DFT results

1. ZrICl [C2/m]: r²SCAN, averaged at 300 K direction-averaged hole mass 1.32 m0